{"formula": "clean β-Si3N4(0001) surface", "case": "surface N atom (bonded to 2 Si, and to Zn of the adsorbate; 0.2 Å below the adsorbate-free surface's top heavy atom; N-Si 1.63 to 1.74 Å, N-adsorbate Zn 2.17 Å) beside reacted ZnEt2 (split into C2H5Zn (on N and Si) and C2H5 (on Si)), coverage 0.67 per nm²", "xc": "r2SCAN ΔSCF on r2SCAN+rVV10 geometries", "remark": "its lab check passed, but had no case like this; the surface is metastable, as it has a lower form; other products may be lower", "BE(N 1s) relative to E_vac of the surface prior to adsorption (single-line experimental calibration) [eV]": 402.80, "N 1s chemical shift referenced to the substrate's own N 1s line [eV]": 0.16, "N 1s CLS in the initial-state approximation, relative to the substrate peak [eV]": 0.54, "N 1s final-state shift vs. the substrate line [eV]": -0.38}
{"formula": "amorphous HfO2 bearing 6.7 OH groups per square nanometer", "case": "N atom (bonded to 2 C and Zr; one of 2 alike) of intact adsorbed ZrCp(NMe2)3, coverage 0.84 per nm²", "xc": "HSE06 ΔSCF on r2SCAN+rVV10 geometries", "remark": "its lab check passed, but had no case like this; one small patch, and a learned potential made the glass; a bond of the surface opens", "BE(N 1s) relative to E_vac of the surface prior to adsorption (single-line experimental calibration) [eV]": 402.00}
{"formula": "dried a-SiO2 with strained, exposed Si atoms and 1.4 free OH groups per nm²", "case": "N atom (bonded to 3 H, and to Si of the surface) of intact adsorbed NH3, coverage 0.69 per nm²", "xc": "PBEsol ΔSCF on r2SCAN+rVV10 geometries", "remark": "its lab check passed, but had no case like this; one small patch, and a learned potential made the glass; the surface is metastable, as it has a lower form", "BE(N 1s) relative to E_vac of the surface prior to adsorption (single-line experimental calibration) [eV]": 408.30}
{"formula": "clean (10-10) surface of AlN", "case": "N atom (bonded to 2 H and C, and to Al of the surface; donating an H bond to N) of intact adsorbed aniline, coverage 1.08 per nm²", "xc": "PBEsol ΔSCF on r2SCAN+rVV10 geometries", "remark": "its lab check passed, but had no case like this", "BE(N 1s) relative to E_vac of the surface prior to adsorption (single-line experimental calibration) [eV]": 405.75, "N 1s chemical shift referenced to the substrate's own N 1s line [eV]": 4.39}
{"formula": "clean (100) surface of TiN", "case": "surface N atom (bonded to 5 Ti, and to Ga of the adsorbate; level with the adsorbate-free surface's top heavy atom) beside intact adsorbed GaMe3, coverage 0.86 per nm²", "xc": "r2SCAN ΔSCF on r2SCAN+rVV10 geometries", "remark": "its lab check passed, but had no case like this", "Fermi-referenced N 1s XPS binding energy calibrated to a single measured peak [eV]": 397.18, "N 1s chemical shift referenced to the substrate's own N 1s line [eV]": -0.04, "N 1s CLS in the initial-state approximation, relative to the substrate peak [eV]": -0.04, "N 1s final-state shift vs. the substrate line [eV]": 0.00}